First-principles data

carbon in Fd-3m, substitutional Se, charge +2, no free-carrier scattering, 1e20 defects/cm³ by r2SCAN + T-matrix and Boltzmann transport (remark: this method missed its lab check on dopants that give free carriers) => average mass-only phonon-defect scattering rate at 4 THz 1.9 ns⁻¹, average mass-only phonon-defect scattering rate at 6 THz 18 ns⁻¹, average mass-only phonon-defect scattering rate at 8 THz 200 ns⁻¹, average mass-only phonon-defect scattering rate at 12 THz 200 ns⁻¹, average mass-only phonon-defect scattering rate at 16 THz 71 ns⁻¹, average mass-only phonon-defect scattering rate at 24 THz 75 ns⁻¹
TiO2 in the anatase structure with Ti-site substitution of 5 Hf per 8 f.u., one quasi-random cell, stress-free, space group P2, the ideal anatase cell's axes a ≤ b, single domain at 0 K and fixed strain by LDA (remark: the same calculation in r2SCAN+rVV10 missed its lab check) => lowest eigenvalue of ε(0) 16.2, middle eigenvalue of ε_static 21.6, maximum static dielectric eigenvalue ε_max 22.7
gaseous diethyl ether (Et2O), C atom (bonded to 3 H and C; one of 2 alike), isolated molecule by r2SCAN+rVV10 => length of the C–H bond 1.09 Å, C–C bond length 1.51 Å
otherwise Cl-terminated Si(001)-(2×1), reaction Si(SiH3)4(g) → Si(SiH3)3* + SiH3* (dissociative adsorption) at the two atoms of one dimer (bare Si and bare Si), 2.36 nm² cell by transition-state theory on HSE06-D3(BJ)//r2SCAN+rVV10 with a ωB97M-V cluster correction (remark: r2SCAN+rVV10 missed its lab check on barriers) => decadic logarithm of the unimolecular rate constant (s⁻¹) for reaction of the adsorbed complex at 400 °C 2.9, decadic logarithm of the unimolecular rate constant (s⁻¹) for reaction of the adsorbed complex at 600 °C 5.3, decadic logarithm of the unimolecular rate constant (s⁻¹) for reaction of the adsorbed complex at 800 °C 6.8, decadic logarithm of the unimolecular rate constant (s⁻¹) for reaction of the adsorbed complex at 1000 °C 7.8
gaseous MoF5(SMe), name: pentafluoro(methanethiolato)molybdenum by ωB97X-D3(BJ) => smallest molybdenum–fluorine internuclear separation (central atom to ligand) 1.825 Å, maximum centre-to-ligand Mo–F distance 1.850 Å, Mo–S separation 2.292 Å, minimum F-Mo-F angle 84 deg, max. bond angle F-Mo-F 164 deg, minimum F-Mo-S angle 81 deg
reduced-density amorphous InGaZnO4 (ρ = 5.53 g cm⁻³), In atom (bonded to 6 O at 2.15 to 2.45 Å), defect-free, quenched sample 6 by r2SCAN (remark: such values missed their lab check, which had only other elements; a learned potential made the glass) => ¹¹⁵In NMR quadrupolar coupling parameter C_Q 214 MHz, electric-field-gradient (EFG) asymmetry η 0.45
an O vacancy with 2 N in place of 2 O beside it near the interface of amorphous SiO2 on amorphous InGaZnO4 (model 2), 1.3 Å into the amorphous InGaZnO4 from interface 2 by HISS (remark: one site in one model; a nearby site is lower; a lower state of another sort isn't counted; the defect moves or rebonds away from this site; includes a wider rearrangement of the stack; an unsure charge correction; the same calculation in HSE06 missed its lab check) => (+4/+3) charge transition level above the a-InGaZnO4 VBM 1.18 eV, (+3/0) charge transition level above the a-InGaZnO4 VBM 1.99 eV
3C-silicon carbide, Ru incorporated on the Si sublattice, neutral, 1e20 defects/cm³ by HSE06 (partly with r2SCAN force constants) + T-matrix and Boltzmann transport (remark: the same calculation in r2SCAN missed its lab check; may not be converged in the phonon mesh; from a small supercell, whose images affect the defect strongly) => 200 K lattice thermal conductivity 303 W/m-K, 400 K lattice thermal conductivity 182 W/m-K, 600 K lattice thermal conductivity 131 W/m-K